Computed values

PBEsol run on TiRhCo4 (space group F-43m) finished: lowest optical phonon at the zone centre (negative if imaginary) = 112.0 cm⁻¹
LDA run on orthorhombic PdTa3 (space group Cmmm) finished: lowest optical phonon at the zone centre (negative if imaginary) = 62.48 cm⁻¹
PET-MAD-S 1.6 (machine-learned potential) run on hexagonal CsNbS2 (space group P-6m2) finished: lowest optical phonon at the zone centre (negative if imaginary) = 70.25 cm⁻¹
PET-OMat-S (machine-learned potential) run on rhombohedral Lu2NS (space group R3m) finished: lowest optical phonon at the zone centre (negative if imaginary) = 101.2 cm⁻¹
PBEsol run on trigonal Al4In2N3P3 (space group P3m1) finished: lowest optical phonon at the zone centre (negative if imaginary) = 50.21 cm⁻¹
HSE06 run on monoclinic CsI4K2Na (space group P2/m) finished: lowest optical phonon at the zone centre (negative if imaginary) = 19.02 cm⁻¹
SevenNet-0 (machine-learned potential) run on tetragonal AlH5Li2 (space group P4/mmm) finished: lowest optical phonon at the zone centre (negative if imaginary) = -569.7 cm⁻¹
HSE03 run on tetragonal AgNRuSr2 (space group P4/mmm) finished: lowest optical phonon at the zone centre (negative if imaginary) = 33.38 cm⁻¹